DFT results

| crystal | symmetry | case | functional | computed band gap [eV] |
|---|---|---|---|---|
| cobalt tin fluoride (CoSnF6) | R-3 | - | HSE12 | 4.49 |
| AgZnPS2O2 | C2 | - | LMBJ | 3.54 |
| palladium gold antimonide (Pd5AuSb) | P4/mmm | - | rMS-RPBEl | 0.00 |
| manganese aluminum silicide (Mn2AlSi) | I4/mmm | - | DFT-HSE06 | 0.00 |
| Y-Ni-Zn compound Y2NiZn | - | (110)-cut slab, about 10 Å thick, with Lu for the outermost Y | BEEF-vdW | 0.00 |
| Ge3SSeTe | Cm | (010) surface, 5.9 Å film | DFT-PBEsol | 0.52 |
| yttrium nickel antimonide (YNi4Sb2) | P4_2/mnm | (100) facet, 7.4 Å film | DFT-PBEsol | 0.00 |
| Cs2TiF4Cl2 | C2/m | (010) surface, 6.9 Å film | DFT-HSE06 | 5.04 |
| Eu-Ga compound EuGa4 | I4/mmm | (100) facet, 6.5 Å film | HISS | 0.00 |
| cesium thallium chloride (Cs2Tl3Cl5) | C2/m | (010) facet, 9.1 Å film | HSEsol | 4.51 |
| tungsten molybdenum germanide (WMoGe2) | P-6m2 | (11-20) facet, 6.3 Å film | DFT-HSE06 | 0.00 |
| Ba-Ag-Ga compound BaAgGa3 | I4mm | (100) facet, 4.5 Å film | DFT-HSE06 | 0.00 |